| compound | symmetry | functional | remark | result |
|---|---|---|---|---|
| (110)-oriented tetragonal AuAs$_3$ surface | I-42d, #122 | r2SCAN+rVV10 | - | work function Φ 5.06 eV |
| triclinic NbSeF$_2$ | P-1, #2 | r2SCAN+rVV10 | - | maximum magnetic moment on an individual atom 0.57 μ_B; magnetic polarization J 0.00 T; spin polarization ratio at the Fermi energy (absolute value) 0.00 %; E(lowest non-FM order) − E(FM) -10 meV per magnetic atom |
| rhombohedral BiNi$_2$AlO$_6$ | R3, #146 | r2SCAN+U+rVV10 | - | atomic volume 10.4 Å³ per atom |
| trigonal Sc$_2$Ti$_3$IrO$_{12}$ | P312, #149 | r2SCAN+U | the magnetic order is undecided | maximum magnetic moment on an individual atom 1.05 μ_B; magnetic polarization J 0.00 T |
| tetragonal Ni$_3$Pt$_4$ | I4/mmm, #139 | r²SCAN | - | E$_{form}$ -0.09 eV/atom |
| ScZr3N5 | P63/mmc | r²SCAN | - | net magnetic moment μ 0.00 μB per atom |
| tetragonal ScOsO$_4$ | I4$_1$md, #109 | HSE06 | - | calculated smallest direct gap 1.68 eV; theoretical density 7.29 g/cc; energy above the convex hull of competing phases -36 meV/atom |
| triclinic HoCdMnScO$_6$ | P-1, #2 | r2SCAN+U | - | atomic volume 11.2 Å³ per atom |